DFT results

crystal & case & theory & remark & (+1/-1) charge transition level above the VBM of amorphous Hf0.5Zr0.5O2 [eV] \\
\hline
interstitial H near the interface of amorphous Hf0.5Zr0.5O2 on amorphous SiO2 & 1.3 Å into the amorphous SiO2 from interface 1, bonded to 1 O at charge +1, bonded to 1 Si at charge -1 & r2SCAN & one site in one model; its depth differs with its charge; the same calculation in HSE06 missed its lab check & 2.96 \\